With r2SCAN, we obtain for cesium auride oxide (space group Pm-3m) (remark: doubtful) a density of 5.169 g/cm³. Calculations on HfZrPtTe6 (space group Cm) with r2SCAN+SOC yield a density of states within about 0.2 eV of the Fermi level of 0.179 states/eV per atom.